Formula, Symmetry, System, Functional, Remark, Result
GaIn2La3, P-3m1, "(10-10) facet, film thickness 14.1 Å", PET-OMAD-S (machine-learned potential), -, E_surf 0.7 J/m²
RbNiBr3, P63/mmc, "(11-20) surface, 14.5 Å film", PET-OMat-S (machine-learned potential), not the ground state, E_surf 0.1 J/m²
Hf8CN7, P2/m, "neutral N vacancy (site 4 of 5), 32-atom cell", HISS, -, electronic density of states near the Fermi level (within about 0.4 eV) 0.193 states/eV per atom
CoRuSc2, P4/mmm, "(110) facet, film thickness 6.6 Å", DFT-r2SCAN, -, mean nearest-neighbour distance 2.664 Å; height difference between the highest and lowest nuclei in the film 4.444 Å; smallest interatomic separation 2.566 Å
AlCo2Fe2, R-3m, "(0001) facet, film thickness 12.4 Å", DFT (LDA), -, work function 4.4 eV
PtSe2, R-3m, "sheet, 2 layers", DFT-HSE06, -, calculated minimum direct band gap 1.771 eV
chalcopyrite cadmium tin arsenide, -, "substitutional Ga on the Cd site, 1 of 8 replaced", r²SCAN+SOC, doubtful, substitutional energy 0.2 eV
Sc3NiAl5, P-62m, "(10-10) surface, 5.8 Å film", DFT-r2SCAN, -, mean nearest-neighbour distance 2.589 Å; height difference between the highest and lowest nuclei in the film 4.390 Å; smallest interatomic separation 2.515 Å